Simulation summary

According to r2SCAN+rVV10 shifted to the HSE06 gap, triclinic C9H10Cl2N2 [P-1, No. 2] has a refractive index at long wavelengths of 1.87, an electronic permittivity of 3.49, a refractive index at 589 nm of 1.95, a birefringence at long wavelengths of 0.424, a birefringence at 589 nm of 0.504 and a Abbe number of 13.
At the DFT-r2SCAN level, monoclinic AgMg3Ba [P2_1/m, No. 11] shows a permittivity at 633 nm (ε1) of -13 and a permittivity at 633 nm (ε2) of 15.
At the DFT-r2SCAN level, monoclinic In2Ni4Sr3 [C2/m, No. 12] shows a unscreened plasma energy of free electrons of 3.53 eV, a least unscreened plasma energy over polarisations of 2.05 eV, a lowest plasmon of 10.91 eV, a plasmonic quality −ε1/ε2 at 633 nm of 0.29, a sunlight absorbed by an opaque piece of 42 % and a daylight through a 10 nm film of 35 %.
According to DFT-r2SCAN, orthorhombic NiPd2Si [Cmcm, No. 63] has a mean Bader charge (Pd) of -0.40 e, a mean Bader charge (Ni) of -0.05 e and a mean Bader charge (Si) of 0.86 e.
According to r2SCAN+U+rVV10, Cs2CuMnI6 [I4/mmm] has an electron density of states mass of 2.3 m_e, an effective density of conduction states at 300 K of 8.9e+19 per cm³, a distance to the next conduction band of its spin of 2.11 eV, a distance to the conduction bottom of the other spin of 1.71 eV, a hole mass of 0.83 m_e and a hole density of states mass of 1.5 m_e.
According to r2SCAN+U, triclinic Cu4Ag2F9 [P-1, No. 2] has a formation energy of -1.56 eV per atom.
At the r2SCAN+rVV10 level, monoclinic C12H14Cl2N2O2 [C2/c, No. 15] shows a field gradient Vzz (O) of -14.0 ×10²¹ V/m², a field gradient's asymmetry (O) of 0.44, a quadrupole coupling size (O) of 8.66 MHz, a highest NQR line (O) of 2.51 MHz, a field gradient Vzz (N) of -6.61 ×10²¹ V/m² and a field gradient's asymmetry (N) of 0.43.
At the DFT-r2SCAN level, monoclinic HgCu2GeSe2S2 [C2, No. 5] shows a calculated least direct gap with spin-orbit coupling of 0.05 eV.
At the r2SCAN+rVV10 shifted to the HSE06 gap level, AlSiPS [P3m1] shows a calculated onset above band gap of 1.06 eV, an onset of direct absorption at 10 per μm of 3.26 eV, a direct absorption at 589 nm of 0.00 per μm and an efficiency of an ideal solar cell 0.5 μm thick by direct absorption of 4.2 %.
At the DFT-r2SCAN level, monoclinic SnAlHf2 [P2_1/m, No. 11] shows a field gradient Vzz (Al) of -1.31 ×10²¹ V/m², a field gradient's asymmetry (Al) of 0.23, a quadrupole coupling size (Al) of 4.64 MHz, a highest NQR line (Al) of 1.38 MHz, a field gradient Vzz (Sn) of -2.12 ×10²¹ V/m² and a field gradient's asymmetry (Sn) of 0.03.
According to DFT-r2SCAN, double perovskite RuLaCa2O6 has a mean spins with what they induce (Ru) of 3 μB.
At the r2SCAN+rVV10 level, monoclinic C14H8F12FeP2 [C2/c, No. 15] shows a formation energy of -0.72 eV per atom.
According to DFT-r2SCAN, monoclinic In2Mg3La [C2/m, No. 12] has a shear modulus of 26.6 GPa, a Young's modulus of 67.0 GPa, a Poisson ratio of 0.26, a density of 4.77 g/cm³, a hydrostatic bulk modulus of 45.1 GPa and a universal anisotropy index of 1.2.
According to DFT-r2SCAN, antiperovskite Mn3RhN [Pm-3m] has a calculated band gap of 0.00 eV.
According to DFT-r2SCAN, cubic SnIrFeHf [F-43m, No. 216] has a mean Bader basin volume (Hf) of 12.8 Å³, a mean Bader basin volume (Fe) of 13.6 Å³, a mean Bader basin volume (Ir) of 22.1 Å³ and a mean Bader basin volume (Sn) of 17.0 Å³.
According to DFT-r2SCAN, hexagonal In3Ag2PdY3 [P-62m, No. 189] has a mean Bader basin volume (Y) of 16.7 Å³, a mean Bader basin volume (Pd) of 23.0 Å³, a mean Bader basin volume (Ag) of 27.8 Å³ and a mean Bader basin volume (In) of 25.2 Å³.